{"formula": "amorphous In-Zn-O with In:Zn = 1:5", "case": "Zn atom (bonded to 4 O; 3.39 Å from the defect) at an O vacancy holding one H (charge +1; as H on metal; the missing O was bonded to 2 In and 2 Zn; nearest metals Zn at 2.0 Å, Zn at 2.0 Å, In at 2.2 Å, In at 2.9 Å and Zn at 3.2 Å)", "xc": "HSE06 on r2SCAN geometries", "remark": "such values missed their lab check; a learned potential made the glass", "C_Q(⁶⁷Zn) [MHz]": 20.9}
{"formula": "Ce(H2NSO3)(H2O)8²⁺ (aq)", "case": "tricapped trigonal prismatic, doublet, ligand bound by 1 sulfuryl O; ligand, in any protonation state: sulfamate", "xc": "ωB97M-V/SMD//B3LYP-D4 with 12 explicit outer waters", "total charge on the outer waters from IAO population analysis [e]": 0.57}
{"formula": "gas-phase reaction of the iridium amidinate complex Ir(Me-amd)(CO)2 with atomic chlorine to form Ir(CH3NC(CH2)NCH3)(CO)2 and HCl", "case": "Me-amd: N,N'-dimethylacetamidinate", "xc": "transition-state theory with Eckart tunneling on PW6B95-D3(BJ)//ωB97X-D3(BJ)", "remark": "not checked against measurements; overstated, as the saddle lies below the reactants; the pair may be trapped as a complex", "log₁₀ of the second-order rate constant (cm³ molecule⁻¹ s⁻¹) in the infinite-pressure limit at 100 °C": -9.5, "log₁₀ of the second-order rate constant (cm³ molecule⁻¹ s⁻¹) in the infinite-pressure limit at 200 °C": -9.6, "log₁₀ of the second-order rate constant (cm³ molecule⁻¹ s⁻¹) in the infinite-pressure limit at 300 °C": -9.9, "log₁₀ of the second-order rate constant (cm³ molecule⁻¹ s⁻¹) in the infinite-pressure limit at 400 °C": -10.1}
{"formula": "hafnia (HfO2)", "sg": "No. 29", "case": "Mg at the Hf position paired with an O-site vacancy, charge +1, spin 1/2, on the O site with 3 Hf at a mean 2.10 Å, about C1 symmetry, nucleus: O with 1 Mg at 2.06 Å and 3 Hf at 2.10 to 2.21 Å, 2.86 Å from the atom with the most spin", "xc": "PBEsol on HSE06 geometries", "remark": "this charge is never the stable one; the electron may be partly the host's own; the sign means little, as η is near 1", "¹⁷O quadrupolar coupling constant C_Q [MHz]": 1.20}
{"formula": "amorphous In-Ga-O with In:Ga = 1:2", "case": "O atom (bonded to 1 In and 2 Ga; 2.56 Å from the defect) at an O vacancy (charge 0; the missing O was bonded to 1 In and 2 Ga; nearest metals Ga at 1.6 Å, In at 1.7 Å, Ga at 1.9 Å, Ga at 3.0 Å and Ga at 3.4 Å)", "xc": "DFT-r2SCAN", "remark": "such values missed their lab check; a learned potential made the glass", "¹⁷O quadrupolar coupling constant C_Q [MHz]": 4.73, "η_Q": 0.67}
{"formula": "Si vacancy near the 4H-SiC/nitrided SiO2 interface, polar faces", "case": "0.6 Å into the 4H-SiC from interface 1, the Si face, (0001), of 4H-SiC against nitrided SiO2, at a site bonded to 3 C + 1 N", "xc": "DFT-HSE06", "remark": "one site in one model; the defect moves or rebonds away from this site; this method missed its lab check", "E_t − E_v (+2/+1), 4H-SiC [eV]": 1.35, "thermodynamic charge-transition level ε(+2/+1) below the conduction-band minimum of 4H-SiC [eV]": 1.79, "+2/+1 trap level above the valence band edge of amorphous SiO2 [eV]": 3.90, "trap level (+2/+1) below E_C of a-SiO2 [eV]": 3.57, "E_t − E_v (+1/0), 4H-SiC [eV]": 1.83, "thermodynamic charge-transition level ε(+1/0) below the conduction-band minimum of 4H-SiC [eV]": 1.31}
{"formula": "amorphous In-Ga-Zn oxide (In:Ga:Zn = 1:1:4)", "case": "Ga atom (bonded to 4 O; 3.46 Å from the defect) at an O vacancy (charge +2; the missing O was bonded to 1 In and 3 Zn; nearest metals Zn at 1.8 Å, Zn at 2.0 Å, Zn at 2.2 Å, In at 2.4 Å and Ga at 3.5 Å)", "xc": "HSE06 on r2SCAN geometries", "remark": "such values missed their lab check; a learned potential made the glass", "⁷¹Ga quadrupolar coupling constant C_Q [MHz]": 10.1}
{"formula": "ordered Hf0.5Zr0.5O2", "sg": "No. 7", "case": "N at the O position paired with Ti at the Hf position, atomically ordered alloy, global-minimum geometry for each charge state q", "xc": "DFT-r2SCAN", "remark": "its two charges lie on unlike sites or axes; not checked against measurements", "(+/−) thermodynamic transition level above the valence band edge [eV]": 1.29, "pressure coefficient of the (+1/-1) transition level relative to the valence band maximum [meV/GPa]": -1, "rate of change with pressure of E_C − E_T for the (+1/-1) level [meV/GPa]": 14}
{"formula": "metal–insulator–metal stack of o-Hf0.5Zr0.5O2 with W(001) as both electrodes", "case": "O atom (bonded to 1 Hf at 2.06 Å, 2 Zr at 2.20 to 2.21 Å and 1 La at 2.59 Å; bonded to the added La; 3.7 Å into the orthorhombic Hf0.5Zr0.5O2 from the electrode's outer plane that the polarization points towards) at La on Hf's site (2.4 Å into the orthorhombic Hf0.5Zr0.5O2 from the electrode's outer plane that the polarization points towards) in a stack", "xc": "LAK ΔSCF on r2SCAN geometries", "remark": "atoms' shifts narrowly missed their lab check; one small model of the interface; the oxide's binding energies are probably too high", "O 1s XPS peak position in binding energy (E_F = 0, calibrated to one measured peak) [eV]": 530.93}
{"formula": "a-In–Ga–Zn–O with cation ratio In:Ga:Zn = 5:1:6", "case": "In atom (bonded to 6 O; 2.90 Å from the defect) at interstitial H (charge +1; as a hydroxyl; nearest metals Ga at 2.6 Å, In at 2.7 Å, In at 2.8 Å, In at 2.9 Å and Zn at 3.3 Å)", "xc": "DFT-r2SCAN", "remark": "such values missed their lab check, which had only other elements; a learned potential made the glass", "quadrupole coupling constant C_Q of ¹¹⁵In [MHz]": -300, "η_Q": 0.18}
{"formula": "reaction SiH3CH3* → CH3* + SiH3* on Si-terminated TaSi2(10-12) precovered with 7.9 CH3 per nm²", "case": "cell cross-section 1.53 nm^2", "xc": "r2SCAN+rVV10//rev-vdW-DF2", "remark": "the same calculation in rev-vdW-DF2 missed its lab check on clean surfaces' barriers; the layer has a lower arrangement that the search missed; the barrier may be too high, as the path starts above the reactants' lowest state; the surface itself rearranges; counts from the reactant's rearranged layer; the top may be too high, as its layer is in a higher form than the reactant's; further bonds break past the saddle", "transition-state energy relative to the gas-phase reactant [eV]": 2.22}
{"formula": "Nb2O5 (amorphous)", "case": "reaction Nb-O + H2S → Nb-SH + H-O of one molecule with one Nb-O bond, single 2.01 Å bond picked for low TS energy, attacked Nb 5-fold coordinated by O, leaving O 2-fold coordinated by Nb, bond angle at that O 151°", "xc": "PBE0-D3(BJ) on r2SCAN+rVV10 geometries", "remark": "the same calculation in r2SCAN+rVV10 missed its lab check on reaction energies; a learned potential made the glass; other bonds change too; the search is unsure in glasses with a metal; the attacked bond doesn't fully break", "energy of reaction from the separated gas molecule and glass, negative when energetically favored [eV]": -0.54}
{"formula": "the aqueous cleavage of the Si-N bond of Si(NH2)(OH)2-NHSiH3 (a cluster model of silicon nitride) by HF with H3PO4", "case": "3 further explicit waters, etchant at 1 mol/L, its parts already together, associative path", "xc": "ωB97M-V/SMD//B3LYP-D4", "remark": "this method missed its lab check; the change with temperature is unreliable; probably overstates the barrier, as another protonated group would leave first; ωB97M-V's Si-N barriers are far below those from measured etch rates", "ΔG‡(80 °C, largest rise from reactants or any earlier minimum) [kJ/mol]": 54.7, "lg(k/s⁻¹) per bond from Eyring theory at 80 °C and c(preassociated etchant) = 1 mol/L": 4.8, "ΔG‡(160 °C, largest rise from reactants or any earlier minimum) [kJ/mol]": 53.3, "lg(k/s⁻¹) per bond from Eyring theory at 160 °C and c(preassociated etchant) = 1 mol/L": 6.5}
{"formula": "F on O's site in amorphous Ga2O3", "case": "at an O site originally bonded to Ga at 1.86 Å, Ga at 1.94 Å, Ga at 2.05 Å, Ga at 2.08 Å", "xc": "HSE06 (relaxed in HSE06)", "remark": "a learned potential made the glass; not checked against measurements; one site in one model; a lower form of another sort isn't counted", "Fermi level, counted upwards from the conduction band minimum, at which the ion takes two electrons and parts into a neutral O vacancy and a distant ion (charge +1) [eV]": -0.47}
{"formula": "cubic cadmium telluride", "case": "P at the Te position, dopant-favourable growth limit, (Δμ_P, Δμ_Te) = (-0.24, -0.99) eV with respect to the elements", "xc": "r2SCAN+rVV10 with HSE06 band edges", "remark": "not checked against measurements", "formation energy (charge +1, Fermi level at VBM) [eV]": 1.47, "formation energy (charge -1, Fermi level at VBM) [eV]": 1.34, "ΔH_f (E_F = E_VBM + E_g/2) [eV]": 0.55}
{"formula": "the reaction Ru(MeCp)2* → Ru(MeCp)* + (MeCp)* on Ru(0001) precovered with 1.3 (MeCp) per nm²", "case": "1.59 nm² cell", "xc": "rev-vdW-DF2", "remark": "this method missed its lab check on clean surfaces' barriers; DFT didn't follow the whole path", "transition-state energy relative to the adsorbed reactant [eV]": 1.46, "transition-state energy relative to the gas-phase reactant [eV]": 0.47}
{"formula": "amorphous In-Ga-O with In:Ga = 3:1", "case": "O atom (bonded to 2 In and 1 Ga; 2.92 Å from the defect) at an O vacancy with one H 3.6 Å away (charge -1; as H on metal; the missing O was bonded to 3 In and 1 Ga; the metals nearest to the vacant site are Ga at 1.3 Å, In at 1.7 Å, In at 2.6 Å, In at 2.6 Å and In at 3.7 Å)", "xc": "LAK on r2SCAN geometries", "remark": "such values missed their lab check; a learned potential made the glass; metals trap two of the electrons, and in HSE06 such forms are almost never as stable as charge +1", "¹⁷O quadrupolar coupling constant C_Q [MHz]": 4.05}
{"formula": "perovskite-type SrTiO3 in which calcium replaces 4 of the strontium atoms and zirconium replaces 4 of the titanium atoms in 8 formula units", "case": "disorder modeled by one quasirandom supercell at zero stress", "xc": "r2SCAN+rVV10", "remark": "not checked against measurements; the perovskite cell's tilts and polarity may come from its cation order", "energy with respect to 0.5 SrTiO3 + 0.5 CaZrO3 in their perovskite phases [meV per formula unit]": 157.4}
{"formula": "4H-decorated Si vacancy near the Si4O5N2/Si(001) interface", "case": "3.4 Å deep in Si, measured from interface 1", "xc": "HISS", "remark": "one site in one model; a nearby site is lower; a lower state of another sort isn't counted; not checked against measurements", "binding energy relative to 4 free H atoms (positive if bound), Fermi level at the VBM of Si [eV]": 12.95, "binding energy vs. 4 free H atoms (bound if > 0), Fermi energy at the conduction-band minimum of Si [eV]": 12.82}
{"formula": "dissociation of adsorbed CH3OH to adsorbed CH2OH and H on Rh(111) with 1.3 preadsorbed acetylacetonate ligands per nm²", "case": "1.57 nm² cell, acac: acetylacetonate", "xc": "rev-vdW-DF2", "remark": "this method missed its lab check on clean surfaces' barriers; the clean surface's cell may differ in width", "transition-state destabilization relative to the clean surface, both energies referenced to the gas (positive = less stable) [eV]": -0.22}
{"formula": "zinc-blende boron nitride", "case": "Mg at the B position paired with a N-site vacancy, charge -2, atom: N with 3 B at 1.49 to 1.51 Å and 1 Mg at 1.90 Å, 1.9 Å from the defect", "xc": "DFT-r2SCAN", "remark": "the ground state's spin is unsure", "N Bader charge q (ground state) [e]": -2.23, "shift in the QTAIM atomic charge of N from its value in the defect-free crystal [e]": -0.04}
{"formula": "anatase TiO2 (101) (bulk I41/amd, free-standing slab, 6 cation layers)", "case": "(2×1) slab cell, clean, 2 Y-for-Ti substitution and 1 V_O per 39 Å² surface unit cell, dopants in the surface cation plane", "xc": "one-shot HSE06 on r2SCAN+rVV10 orbitals and geometries", "remark": "not checked against measurements", "solution energy (taking up bixbyite Y2O3 and giving off rutile TiO2) [eV per Y]": 0.751}
{"formula": "reaction MoH* → Mo* + H* on Mo/Si-terminated tetragonal MoSi2(110)", "xc": "RPBE//rev-vdW-DF2", "remark": "this method puts whole depositions too far uphill", "reaction energy with each species adsorbed separately [eV]": 0.32}
{"formula": "cubic Y2O3", "sg": "Ia-3", "case": "Ge on Y's site next to interstitial O, charge +2, spin 1/2, on the Y site with 6 O at a mean 2.28 Å, about C1 symmetry, nucleus: O with 3 Y at 2.26 to 2.35 Å and 1 O at 2.58 Å, with the most spin", "xc": "PBEsol on HSE06 geometries", "a_iso(¹⁷O) [MHz]": -21.5, "axial component of the ¹⁷O hyperfine tensor, (A∥ − A_iso)/2 [MHz]": -86.2, "¹⁷O quadrupolar coupling constant C_Q [MHz]": -9.66, "atomic spin population (Voronoi partitioning) [electrons]": 0.591}